Simulation summary

At the SCAN level, S-site Br (next to 3 Mg and 1 Zn) in Mg₂CdZnS₄ [R3m, No. 160] (1 out of 16) (remark: doubtful: it includes the strain energy of another functional's geometry) shows a substitution energy of 2.0 eV.
At the DFT-r2SCAN level, La-site Zr in LaTiNO₂ [I2₁2₁2₁, No. 24] (1 out of 6) shows a substitution energy of 1.9 eV.